DFT results

GLLB-SC gives B₃PAsSb (Cm) (+1.6% uniaxial deformation along [100], cell otherwise fixed) a calculated E_gap of 0.92 eV.